Calculated properties

At the DFT (r2SCAN) level, OZn2Zr4 in Fd-3m shows a calculated density of 7.07 g/cm3, an energy relative to competing phases of -9 meV per atom, a cohesive energy (E_coh) of 5.12 eV per atom and a density of states at the Fermi level of 0.39 per eV per atom.

At the r2SCAN+U level, Ca16Cr15O48S in P-1 shows a calculated density of 4.41 g/cm3 and an energy relative to competing phases of 86 meV per atom.

According to r2SCAN0, BaCa11O16Sr4 in I4/mmm has a calculated density of 4.10 g/cm3 and an energy relative to competing phases of 61 meV per atom.

At the DFT (r2SCAN) level, Cd4HgTe5 in R3m shows a calculated density of 6.07 g/cm3, an energy relative to competing phases of 1 meV per atom and a cohesive energy (E_coh) of 2.10 eV per atom.

At the r2SCAN+rVV10 level, As2Ba2Ca in P2_1/c shows a calculated density of 4.39 g/cm3, an energy relative to competing phases of 4 meV per atom and a cohesive energy (E_coh) of 3.94 eV per atom.

At the DFT (r2SCAN) level, Ca2Pt7AlAs3 in I-4m2 shows a calculated density of 12.10 g/cm3, an energy relative to competing phases of 24 meV per atom, a cohesive energy (E_coh) of 5.17 eV per atom and a density of states at the Fermi level of 0.31 per eV per atom.

At the DFT (r2SCAN) level, CuPbS3Y in Pnma shows a calculated density of 5.79 g/cm3, an energy relative to competing phases of -17 meV per atom and a cohesive energy (E_coh) of 4.58 eV per atom. In the lab, CuPbS3Y (orthorhombic) shows a density of 5.818 g/cm³ (calculated from X-ray cell).

According to r2SCAN+rVV10, wurtzite HgTe in P63mc has a calculated density of 7.84 g/cm3, a cohesive energy (E_coh) of 1.78 eV per atom and a density of states at the Fermi level of 0.004 per eV per atom. As measured, HgTe (F-43m) has a cohesive energy of 1.6 eV per atom (298 K). As measured, HgTe (cubic, F-43m) has a density of 8.09 g/cm³.

At the r2SCAN+D4 level, AgAlP2S6 in C2 shows a calculated density of 3.17 g/cm3 and an energy relative to competing phases of -14 meV per atom.

According to DFT (r2SCAN), half-Heusler BiCuMg has a calculated density of 7.66 g/cm3, an energy relative to competing phases of 29 meV per atom, a cohesive energy (E_coh) of 2.78 eV per atom and a density of states at the Fermi level of 0.15 per eV per atom.

According to DFT (r2SCAN), KLiO7P2Zn in P2_1/c has a calculated density of 2.96 g/cm3, an energy relative to competing phases of -8 meV per atom and a cohesive energy (E_coh) of 4.94 eV per atom.

According to r2SCAN+D4, Th (thorium) in Fm-3m has a calculated density of 12.21 g/cm3 and a density of states at the Fermi level of 1.134 per eV per atom. Measurements on Th (Fm-3m) find a density of 11.78 g/cm³ (298 K).

At the r2SCAN+rVV10 level, T2-Al2C2Mg shows a calculated density of 3.01 g/cm3, an energy relative to competing phases of -43 meV per atom and a cohesive energy (E_coh) of 5.15 eV per atom.

At the DFT (r2SCAN) level, Tc5Co2 in R-3m shows a calculated density of 10.56 g/cm3, an energy relative to competing phases of 165 meV per atom, a cohesive energy (E_coh) of 5.66 eV per atom and a density of states at the Fermi level of 0.98 per eV per atom.

According to DFT (r2SCAN), Ag2Ge3Sr3 in Cmcm has a calculated density of 5.50 g/cm3, an energy relative to competing phases of 28 meV per atom, a cohesive energy (E_coh) of 3.38 eV per atom and a density of states at the Fermi level of 0.45 per eV per atom.

According to hybrid DFT (HSE06), Sr7Mn4SnSb4O24 in P1 has a calculated density of 6.06 g/cm3 and an energy relative to competing phases of 58 meV per atom.